Formula  Symmetry  System  Theory  Remark  Result  measured
hexagonal SnPt  -  biaxially strained by -0.75% in the (0001) plane  HISS  -  lowest optical-branch frequency at the BZ center (negative for an imaginary mode) 85.47 cm-1  -
PdKCsGe2  #187  -  DFT-LDA  -  G_H 8.51 GPa; E_VRH 22.60 GPa; Poisson's ratio from the Hill-averaged bulk and shear moduli 0.328  -
beta-Cu3Ti  -  -3% strain along [010], no Poisson relaxation  EAM (force field)  without LO-TO splitting  highest-frequency Γ mode without LO–TO splitting 302 cm-1  -
ordered NaSn0.5Ge0.5Cl3  #146  -  HISS  -  lowest optical-branch frequency at the BZ center (negative for an imaginary mode) 41.19 cm-1  -
L12 PtNi3  Pm-3m  -  SCAN  -  DOS within ~0.2 eV of E_F 1.180 states/eV per atom; Fermi-surface average of v_F 2.932 10⁵ m/s; degree of spin polarisation around E_F -73.07 %; maximum spin magnetic moment on a single atom 0.903 μ_B  -
wurtzite BeO  -  -  GGA-PBEsol  -  G_H 154.1 GPa; E_VRH 373.8 GPa; relative total energy (P42/mnm phase taken as zero) -19.12 meV/atom; Poisson's ratio from the Hill-averaged bulk and shear moduli 0.213; polycrystalline longitudinal sound velocity 11.84 km s⁻¹  shear modulus 165.33 GPa (wurtzite, 298 K, Hill average from single-crystal constants, ultrasonic pulse), Young's modulus 310 GPa (ceramic), Poisson's ratio 0.26 (ceramic), longitudinal speed of sound 12.05 km/s (bromellite, polycrystal, 298 K, ultrasonic interferometry)
BeTe  #129  -  rev-vdW-DF2  -  calculated E_gap 1.82 eV  BeTe (zinc blende, F-43m): band gap 2.8 eV (300 K, indirect, optical reflection)
SnPbIn2Rb2  #99  -  HISS  doubtful  DOS within ~0.2 eV of E_F 0.159 states/eV per atom  -
Pb3HgSe3Te  R3m  -  r2SCAN meta-GGA  -  atomic volume 29.1 A^3/atom  -
InSc2Mg  #47  -  GGA-PBEsol  -  polycrystalline longitudinal sound velocity 5.069 km s⁻¹; aggregate shear-wave velocity V_S 2.921 km s⁻¹; Θ_D (elastic) 344.7 K  -
IrRu3  #25  -  DFT-LDA  -  DOS within ~0.2 eV of E_F 0.774 states/eV per atom; Fermi-surface average of v_F 6.056 10⁵ m/s  -
AuZr2As4  #115  -  HSE06 hybrid DFT  without LO-TO splitting  highest-frequency Γ mode without LO–TO splitting 230 cm-1  -
ordered Ga0.8Al0.2Sb0.6As0.4  #44  -  GGA-PBEsol  -  lowest optical-branch frequency at the BZ center (negative for an imaginary mode) 47.54 cm-1  -
HgAuCuSiSe4  #82  -  PET-OMat-S (machine-learned potential)  -  Θ_D (elastic) 191.6 K  -
VAgBeO4  #82  -  GGA-PBEsol  -  lowest optical-branch frequency at the BZ center (negative for an imaginary mode) 68.31 cm-1; ⟨ε_∞⟩ 4.639; isotropically averaged refractive index n(λ → ∞) 2.154; birefringence n_∥ − n_⊥ relative to the optic axis -0.280  -
ordered In0.5Al0.5P0.5As0.5  #25  +1.5% strain along [001], no Poisson relaxation  HSE06 hybrid DFT  -  calculated E_gap 1.55 eV  -